Simulation summary

Compound, Symmetry, System, Functional, Result, experiment
LaAg3Si2, Cmmm, -, hybrid DFT (HSE06), ΔEf -0.2 eV atom⁻¹, -
NbAuAl, P6_3/mmc, -, SevenNet-l3i5 (machine-learned potential), lowest q = 0 optical phonon frequency ν_opt (minus sign if imaginary) 15.59 cm-1, -
In5Cu, P-3m1, -, DFT (r2SCAN), density ρ 7.473 g/cm3; average nearest-neighbor distance 2.980 angstrom; cell parameter a 3.400 angstrom; unit-cell parameter c 14.15 angstrom; ⟨d⟩ from the In site to its 12 NNs 3.277 angstrom, -
Cd4ZnTe5, Imm2, -, Hartree-Fock, calculated VBM–CBM gap 7.4 eV, "Cd0.8Zn0.2Te (alloy, F-43m): optical gap 1.57 eV (300 K, transmission cut-on energy, optical transmission)"
GaBiO4, Cmmm, +4.5% shear strain between [100] and [001], SCAN, calculated VBM–CBM gap 0.0 eV, -
Hf2CrIn, P4/mmm, +1.6% uniaxial strain along [100], HSE03+SOC, volume 19 A^3/atom, -
GaAl3Sb4, R3m, -, DFT (PBEsol), lowest q = 0 optical phonon frequency ν_opt (minus sign if imaginary) 38.01 cm-1; average κL at 300 K 30.80 W/(m·K); lattice thermal conductivity perpendicular to the c axis at 300 K 32.78 W/(m·K); directionally averaged lattice thermal conductivity at 300 K without isotope scattering 31.32 W/(m·K), -
stannite copper cadmium tin sulphide, -, +1.2% uniaxial strain along [001], DFT (r2SCAN), volume 21 A^3/atom, -
CaSn2Se3, Immm, +2.25% shear strain between [001] and [010], DD-RSH-CAM, calculated VBM–CBM gap 0.7 eV, -
Sc6CuAuIn4, I4/mmm, -, DFT (PBEsol), N(E) within ~0.4 eV of EF 0.833 states/eV per atom; GH 39.02 GPa; Young's modulus (Voigt–Reuss–Hill average) 101.2 GPa; maximum zone-centre phonon frequency ω_max of the modelled cell 249.0 cm-1; ΔH_mix relative to Sc3AuIn2 (P4/mmm) and Sc3CuIn2 (P4/mmm) 0.436 meV/atom; VRH Poisson's ratio 0.297, -
Mg4AsPN6, Cm, -, MN12-SX, calculated VBM–CBM gap 4.6 eV, -
K4Ga3BC4, Imm2, -, DFT (r2SCAN), volume 16 A^3/atom, -